We ran r2SCAN molecular dynamics on the recoil ejection of H2O from the surface of hydroxylated monoclinic HfO2(-111), with 2.3 terminal OH and 2.3 bridging OH per nm², then modified (added HF: 6.1 per nm²) (kick along the outward normal to the group H2O as a whole, which has no covalent bonds to the surface and whose O is outermost, 1.31 nm² cell at 0 K, one trajectory after a recoil of 0.8847 eV) (remark: may be off, as the trajectory didn't conserve energy well) and found that its m(H2O) within the atomic spheres at t = 17.8 fs is 0.00 μ_B, its m(H2O) within the atomic spheres at t = 37.3 fs is 0.00 μ_B, its m(H2O) within the atomic spheres at t = 61.3 fs is 0.00 μ_B and its m(H2O) within the atomic spheres at t = 91.3 fs is 0.00 μ_B.